Calculated properties

formula & case & method & remark & decadic logarithm of the reactive sticking coefficient at 300 °C in the absence of blocking by the layer \\
\hline
the reaction Rh(C2H4)2(acac)* → Rh(C2H4)(acac)* + C2H4* on Rh(111) precovered with 7.6 CO per nm² & 1.57 nm² cell, acac: acetylacetonate & harmonic transition-state theory on RPBE//rev-vdW-DF2 & the barrier may be far too high, as the path may not begin at the reactant's lowest pose; a lower path may have been missed; any barrier to entering the layer is left out; no saddle was found on the path; may be too fast, as any rise to the separated fragments isn't counted & -30.8 \\
the reaction Ru(dmpd)2* → Ru(CH3C(CH)CHC(CH2)CH3)(dmpd)* + H* on Ru(0001) precovered with 7.5 CO per nm² & 1.59 nm² cell, dmpd: 2,4-dimethylpentadienyl & harmonic transition-state theory on rev-vdW-DF2 & this method missed its lab check on clean surfaces' barriers; any barrier to entering the layer is left out; may be too fast, as any rise to the separated fragments isn't counted & 0.0 \\
the reaction Ir(MeCp)(cod)* → Ir(cyclo[C(CH2)CHCHCHCH])(cod)* + H* on Ir(111) precovered with 7.4 O per nm² & 1.61 nm² cell, cod: 1,5-cyclooctadiene & harmonic transition-state theory on optB88-vdW//rev-vdW-DF2 & the same calculation in rev-vdW-DF2 missed its lab check on clean surfaces' barriers; any barrier to entering the layer is left out; may be too fast, as any rise to the separated fragments isn't counted & -2.8 \\
H$_2$O$_2$(ad) → 2 OH(ad) on Mo(110) (CO precoverage: 12.5 nm⁻²) & slab area 1.12 × 10⁻¹⁴ cm² per cell & harmonic transition-state theory on r2SCAN+rVV10//rev-vdW-DF2 & the same calculation in rev-vdW-DF2 missed its lab check on clean surfaces' barriers; any barrier to entering the layer is left out; no saddle was found on the path & 0.0 \\